Computed values

## uncovered (110) face of tungsten, N atom (in C8H23HfN4; bonded to 2 C and Hf) of reacted Hf(NMe2)4 (split into C8H23HfN4 (on W) and H (on W)), surface coverage 0.88 nm⁻²
r2SCAN ΔSCF on r2SCAN+rVV10 geometries results
remark: not checked against measurements; other products may be lower; the hole is probably overscreened in this small cell; a charge-transfer final state, so the main line may lie higher
N 1s XPS chemical shift vs. N bonded to 2 C and Hf in tetrakis(dimethylamido)hafnium vapor with the work function of the adsorbate-free surface added: 0.14 eV
final-state (screening) part of the N 1s shift (relative to N bonded to 2 C and Hf in gaseous Hf(NMe2)4, after adding the adsorbate-free surface's work function): -1.57 eV

## amorphous In-Ga-Zn-O (In:Ga:Zn = 1:3:2), In atom (neighbours O at 2.11, 2.14, 2.14, 2.16 and 2.35 Å; nearest metal Ga at 2.97 Å; 2.27 Å from the defect) at an O vacancy (charge +2; the missing O was bonded to 1 In, 1 Ga and 1 Zn; nearest metals Zn at 1.7 Å, Ga at 2.0 Å, In at 2.3 Å, Ga at 2.6 Å and Ga at 2.8 Å)
HSE06 on r2SCAN geometries results
remark: such values missed their lab check, which had only other elements; a learned potential made the glass
indium-115 quadrupolar coupling C_Q: 151 MHz
quadrupolar asymmetry parameter ηQ: 0.80

## amorphous HfF₄, reaction Hf* + 4 F* + Zn(C2H5)2(g) → Hf vacancy + HfF3(C2H5)(g) + ZnF(C2H5)(g) at a top Hf atom (originally bonded to 6 F), simulation cell with a 1.39 nm² cross-section parallel to the surface
r2SCAN+rVV10 results
remark: this method missed its lab check on which materials etch; one site of one small amorphous model
overall reaction energy, normalized per atom removed: 4.02 eV

## gas-phase oxidative addition of NH₃ to MoBr₄ to form MoH(NH₂)Br₄
transition-state theory with Eckart tunneling on PW6B95-D3(BJ)//ωB97X-D3(BJ) results
remark: the same calculation in ωB97M-V missed its lab check on rates; needs a change of spin, so may be far slower; may be far slower at low pressure
log10 of the HPL rate coefficient (cm³ molecule⁻¹ s⁻¹) on the singlet PES at 100 °C: -36.3
log10 of the HPL rate coefficient (cm³ molecule⁻¹ s⁻¹) on the singlet PES at 200 °C: -31.4
log10 of the HPL rate coefficient (cm³ molecule⁻¹ s⁻¹) on the singlet PES at 300 °C: -28.2
log10 of the HPL rate coefficient (cm³ molecule⁻¹ s⁻¹) on the singlet PES at 400 °C: -25.9

## unsupported 4-cation-layer (111) slab cleaved from ferroelectric o-ZrO₂ (Pca21), P ∥ c, OH⁻(ads) on the P+ face and H⁺(ads) on the P− face, 1 of each per 46 Å² cell
r2SCAN+rVV10 results
remark: the same calculation in HSE06 missed its lab check; sensitive to the arrangement of H; the k-mesh can miss a band edge
IP (bulk VBM, P⁺ surface): 6.87 eV
ionization energy (IE) from the bulk VBM at the face with negative polarization charge: 6.53 eV

## clean (110) facet of Mo, MoCl5 adsorbed on a full inhibitor layer of diethyl sulfide (bound by Et2S → C2H5S* + C2H5*; 2.6 per nm²), cell footprint 1.54 nm²
transition-state theory on rev-vdW-DF2//r2SCAN+rVV10 results
remark: not checked against measurements; the inhibitors move aside, over an unknown barrier; with estimated vibrations
activation energy for molecular desorption from the Arrhenius equation at 400 °C: 4.18 eV
lg(k_des/s⁻¹), molecular desorption, T = 250 °C: -22.2
lg(k_des/s⁻¹), molecular desorption, T = 400 °C: -13.2
lg(k_des/s⁻¹), molecular desorption, T = 550 °C: -7.5

## two-atom system of uncharged Ge and Bi in free space, lowest-lying state found, central collision (b = 0), energy in the centre-of-mass frame
scalar-relativistic MP2 results
remark: not checked against measurements; lacks spin-orbit coupling, which matters here
closest-approach distance at 1 eV: 1.922 Å
closest-approach distance at 3 eV: 1.837 Å
closest-approach distance at 10 eV: 1.664 Å
closest-approach distance at 30 eV: 1.444 Å
closest-approach distance at 100 eV: 1.175 Å

## wurtzite MgO with 5 Be for Mg in 16 formula units, one quasi-random cell, stress-free, space group P1
r2SCAN+rVV10 results
remark: not checked against measurements; the wurtzite cell's phonons weren't tested
smallest unit-cell parameter: 3.112 Å
intermediate unit-cell length: 3.202 Å
length of the longest unit-cell vector: 4.729 Å
V/f.u.: 20.10 Å3
maximum atomic displacement from ideal positions: 0.64 Å

## m-HfO₂(-111) fluorinated to 18.3 F per nm², reaction Hf* + F* + Si(CH3)3(OCH3)(g) → Hf(OCH3)* + SiF(CH3)3(g) at a top Hf atom (originally bonded to already come out onto the surface, 6.3 Å from its site, and has 6 F), rebuilt surface, 1.31 nm² simulation cell
r2SCAN+rVV10 results
remark: not checked against measurements; includes a rearrangement of the surface; the surface has many rebuilt forms, and lower ones may exist; the surface is metastable, as it has a lower form
energy of reaction for ligand uptake: -0.54 eV

## a-GaZnO (Ga:Zn = 1:2), Zn atom (bonded to 5 O; 3.98 Å from the defect) at an O vacancy holding one H (charge +1; as H on metal; the missing O was bonded to 4 Zn; nearest metals Zn at 1.8 Å, Zn at 2.0 Å, Zn at 2.5 Å, Zn at 3.0 Å and Ga at 3.0 Å)
HSE06 on r2SCAN geometries results
remark: such values missed their lab check; a learned potential made the glass
⁶⁷Zn quadrupole coupling C_Q (eQV_zz/h): 28.2 MHz

## cleavage of the Si–O bond by H₃PO₄ in water for the Si(OH)₂F-OSiH₃ cluster model of SiO₂, explicit solvation by 3 further H2O, 1 mol dm⁻³ etchant, by an associative mechanism
LC-ωPBE-D3(BJ)/SMD//B3LYP-D4 results
remark: this method missed its lab check
ΔG of the reactant complex vs. separated reactants (25 °C): 17.5 kJ/mol
ΔG‡(TS1) vs. separated reactants (Si–O formation, 25 °C): 38.9 kJ/mol
free energy of the adduct intermediate relative to the isolated reactants at 25 °C: 30.7 kJ/mol
Gibbs energy of the Si–O cleavage/H-transfer transition state TS2 at 25 °C relative to the reactants at infinite separation: 69.2 kJ/mol
Gibbs free energy of the product complex relative to the separated reactants at 25 °C: 25.1 kJ/mol

## Ru(0001): B2* → 2 B*
rev-vdW-DF2 results
r‡(B–B), breaking bond: 2.14 Å
ν_imag of the transition state (magnitude, slab frozen): 268 cm-1
net atomic Bader charges summed over the adsorbate in the transition state: 0.10 e
ΔZPE‡ (forward): -0.04 eV

## perovskite polymorph of BaTiO₃, film with 0% equibiaxial strain in the (110) plane, R3m symmetry, axes apc ≤ bpc, monodomain, cell fully clamped, 0 K
PBEsol results
remark: the same calculation in r2SCAN+rVV10 missed its lab check; the cell is polar, so this may be a frozen ferroelectric's response
Tr(ε_static)/3: 55.1
static εr perpendicular to the film surface: 43.9
total (electronic + ionic) dielectric constant along a: 54.5
b-axis static k value: 54.5
static permittivity parallel to the c axis: 56.2

## two-atom system of uncharged Ar and Sn in free space, lowest-energy electronic solution found, vs. two non-interacting atoms
scalar-relativistic r2SCAN results
remark: not checked against measurements
energy relative to the separated atoms at R = 0.25 Å: 9395.1 eV
energy relative to the separated atoms at R = 0.3 Å: 6273.5 eV
energy relative to the separated atoms at R = 0.35 Å: 4249.2 eV
energy relative to the separated atoms at R = 0.4 Å: 2984.0 eV
energy relative to the separated atoms at R = 0.45 Å: 2167.7 eV
energy relative to the separated atoms at R = 0.5 Å: 1619.8 eV

## amorphous InGaZnO₄ cooled from the melt at 270 K/ps, O atom (bonded to 3 In and 1 Ga at 1.95 to 2.29 Å), no defects, quench #3
r2SCAN with semicore states results
remark: such values missed their lab check; a learned potential made the glass
¹⁷O NMR quadrupolar coupling parameter C_Q: -2.49 MHz

## ScSi [Cmcm], (131) surface, outer planes as cut: Si2/Sc/Sc/Si2 at depths of 0.0/0.4/1.7/2.1 Å, axes: 4.0 × 9.9 × 3.7 Å
optB88-vdW//rev-vdW-DF2 results
remark: not checked against measurements
surface energy (at mid-range chemical potentials): 1.9 J/m²

## F⁻-induced Si–N bond scission in Si(NH₂)₃-NHSi(NH₂)₃ (a cluster representing silicon nitride) in water, explicit solvation by 3 further H2O, 1 mol dm⁻³ etchant, by an associative mechanism
LC-ωPBE-D3(BJ)/SMD//B3LYP-D4 results
remark: this method missed its lab check; the change with temperature is unreliable; ωB97M-V's Si-N barriers are far below those from measured etch rates
log10 k (Eyring, per bond, k in s⁻¹, 80 °C, 1 M etchant): -1.1

## low-cristobalite SiO₂(101) carrying 4.9 single silanol (≡Si–OH) sites per nm², etch step (*O)2SnF2 + H2O(g) → (*O)SnF2(OH) + *OH (H2O breaking the Sn-O back bond; once the site has reacted with 1 HF; Sn in place of the reacting Si atom; the site also has a dative bond to *OH), computational cell spanning 1.63 nm² in the surface plane
r2SCAN+rVV10 results
remark: the saddle covers only part of the step; charges from the smooth valence density
Bader charge QB (reacting Sn, TS): 2.68 e
Bader charge QB (reacting H, TS): 0.64 e

## c-Si, technetium interstitial defect, charge: 0 e, spin state: S = 1/2, approximate point group: -42m (D2d)
HSE06 results
remark: sensitive to the k-mesh
total net spin on silicon atoms: 0.48 electrons
total net spin on technetium atoms: 0.52 electrons

## amorphous Al₂O₃ with 7.2 OH/nm², reaction C5H9O2* + H* → tBuCOOH at a full inhibitor layer of pivalic acid (bound by tBuCOOH + OH* → C5H9O2* + H2O; 3.6 per nm²), cell footprint 1.11 nm²
transition-state theory on rev-vdW-DF2//r2SCAN+rVV10 results
remark: r2SCAN+rVV10 missed its lab check on layers' densities and losses; one patch of a glass that a learned potential made; the slab has a lower form
Arrhenius activation energy of the forward reaction at 250 °C: 0.78 eV
lg(k_forward/s⁻¹) at 250 °C: 6.0
log10 of the reverse rate constant in s⁻¹ at 250 °C: 9.2
Arrhenius activation energy for desorption of the gaseous product at 250 °C: 0.90 eV
base-10 logarithm of the product desorption rate constant in s⁻¹ at 250 °C: 9.5

## CH₃I adsorbed on the Si-terminated Mo₃Si(110) surface
optB88-vdW//rev-vdW-DF2 results
remark: the same calculation in rev-vdW-DF2 missed its lab check on binding energies
harmonic ΔG_ads at 200 °C, 10 Pa: 0.35 eV
harmonic ΔG_ads at 300 °C, 10 Pa: 0.58 eV
harmonic ΔG_ads at 400 °C, 10 Pa: 0.80 eV

## two-atom system of uncharged Cd and Hg in free space, most stable electronic state found
scalar-relativistic r2SCAN results
HOMO level at 2.6 Å separation: -5.07 eV
HOMO level at 2.8 Å separation: -5.22 eV
HOMO level at 3 Å separation: -5.36 eV

## two-atom system of uncharged Rb and W in free space, lowest-energy electronic solution found, vs. two non-interacting atoms
scalar-relativistic LDA results
remark: not checked against measurements
energy relative to the separated atoms at R = 0.35 Å: 9276.1 eV
energy relative to the separated atoms at R = 0.4 Å: 6356.5 eV
energy relative to the separated atoms at R = 0.45 Å: 4483.4 eV
energy relative to the separated atoms at R = 0.5 Å: 3197.4 eV
energy relative to the separated atoms at R = 0.6 Å: 1672.8 eV
energy relative to the separated atoms at R = 0.7 Å: 945.5 eV

## Zr at the coincidence-lattice interface between Cu(111) and Si-terminated 3C-SiC(111), A = 0.72 nm² per solute, coincidence lattice of 13:9 surface meshes, azimuthal rotation 13.9°, SiC strained by -1.4% and -1.4%
r2SCAN results
remark: not checked against measurements; an idealized interface, with no sites tried inside the SiC; the conductor would break within itself first
free-surface segregation energy of a solute from a substitutional site in bulk Cu to the Cu fracture surface (negative if bound): -0.37 eV